Calculations on the (20-1) face of VF4 (vanadium tetrafluoride) (P2_1/c) (top layer F, then F, F, V and F, from the bulk band edges) with HSE06 yield an ionization energy of 10.4 eV.
Calculations on the (100) face of BaSrMnWO6 (F-43m) (top layer MnWO4, then O, from the bulk band edges) with r2SCAN+U yield an ionization energy of 5.1 eV.
Calculations on the (001) face of Sr2CrMoO6 (C2/m) (top layer a half layer of Cr, then O, from the bulk band edges) with r2SCAN+U yield an ionization energy of 3.1 eV.
Calculations on the (010) face of ordered CdTe0.25Se0.75 (Pmm2) (top layer CdSe, then CdSe and CdTe, from the bulk band edges) with r2SCAN+rVV10 yield an ionization energy of 5.7 eV.
With r²SCAN, we obtain for the (01-12) face of hexagonal elpasolite Cs2NaAlF6 (R-3m) (top layer Cs, then F, from the bulk band edges) an ionization energy of 6.8 eV.
With r²SCAN, we obtain for the (10-12) face of Ba3MgSb2O9 (P6_3/mmc) (top layer 2 O, then a half layer of Ba4O2, O, Sb and BaO, from the bulk band edges) an ionization energy of 5.8 eV.
Calculations on the (10-12) face of MoN2 (molybdenum dinitride) (P-6m2) (top layer MoN, then N, from the bulk band edges) with HSE06 yield an ionization energy of 4.2 eV.
Calculations on the (100) surface of Ag2HgSiSe2S2 (C2) (ending in half a plane of Ag over Se, from the bulk band edges) with HSE06 yield an ionization energy of 5.5 eV.
With r²SCAN, we obtain for the (010) face of orthorhombic yttrium tungstate (Pbcn) (top layer 2 O, then 2 O, W and 2 W, from the bulk band edges) an ionization energy of 10.0 eV.
Calculations on the (110) face of Bi2TiO5 (Cmc2_1) (top layer Bi, then O, from the bulk band edges) with HSE06 yield an ionization energy of 5.9 eV.
With r2SCAN+U, we obtain for the (01-12) surface of CoSnF6 (R-3) (ending in half a plane of F over 2 F and CoSn, from the bulk band edges) an ionization energy of 8.7 eV.
With HSE06, we obtain for the (110) face of NaEuAsS4 (Ama2) (top layer S, then S and S, from the bulk band edges) an ionization energy of 5.7 eV.
With r²SCAN, we obtain for the (111) face of bixbyite holmia (top layer 3 O, then 3 O and 3 O, from the bulk band edges) (remark: 4f levels left out) an ionization energy of 6.3 eV.
Calculations on the (001) surface of Hf3Ni4Sb4 (I-42m) (ending in half a plane of Ni over Sb, from the bulk band edges) with r²SCAN yield an ionization energy of 4.3 eV.
With r2SCAN+U, we obtain for the (1-10) face of Ni9O10 (P-1) (top layer O, then Ni, O, Ni and O, from the bulk band edges) an ionization energy of 5.5 eV.
Calculations on the (110) surface of antifluorite Rb2S (Fm-3m) (ending in Rb2S over Rb2S, from the bulk band edges) with HSE06 yield an ionization energy of 4.0 eV.